a regular O atom near the interface of GeO2 on Ge(001), 0.6 Å into the amorphous GeO2 from interface 1, total charge +1, reaction: H in a bond of the channel → H on the interface's O | DFT-r2SCAN (remark: one path at one site in one model; an end point may not be fully relaxed; the reactants have a lower arrangement; not checked against measurements) | energy of the final state relative to the initial state: -1.25 eV
Si DB with three O nearest neighbours near the interface of SiO₂/4H-SiC, polar faces, 4.6 Å into the amorphous SiO2 from interface 1, the Si face, (0001), of 4H-SiC against SiO2, total charge 0, reaction: Si• + H2S → Si-SH + H | RPBE (remark: one path at one site in one model; not checked against measurements) | energy of the final state relative to the initial state: 0.45 eV
intact Si–O bond close to the interface of SiO₂ on Si₀.₅Ge₀.₅(001) strained to the Si lattice, 0.8 Å into the amorphous SiO2 from interface 1, total charge 0, reaction: among the atoms of Si-O + H2O, a step that breaks O-H and forms Si-O, Si-O and O-H | RPBE (remark: one path at one site in one model; not checked against measurements) | energy of the final state relative to the initial state: 1.35 eV
threefold As with two Ga and one As neighbour, carrying a dangling bond, near the interface of Al₂O₃ on As-terminated GaAs(001), 1.6 Å into the GaAs from interface 2, the lower As-terminated (001) face of GaAs against Al2O3, total charge 0, reaction: As• + NH3 → As-NH2 + H | r²SCAN+rVV10 (remark: one path at one site in one model; the released atom ends up bonded, not free; an end point may not be fully relaxed; the bonds that change differ from those named; the path dips below its start; the reactants have a lower arrangement; not checked against measurements) | energy of the final state relative to the initial state: -0.58 eV